Calculated properties

We ran HISS on O_i in the interface region of Al₂O₃ on As-terminated In₀.₅Ga₀.₅As(001) (0.4 Å into the In0.5Ga0.5As from interface 1, the upper As-terminated (001) face of In0.5Ga0.5As against Al2O3, bonded to 3 Al at charge 0, bonded to 3 Al at charge -2) (remark: one site in one model; shallow levels aren't counted; the defect moves or rebonds away from this site; its depth differs with its charge) and found that its stable charge with the Fermi level at the VBM of In0.5Ga0.5As is -1 e and its stable charge with the Fermi level at the CBM of In0.5Ga0.5As is -2 e.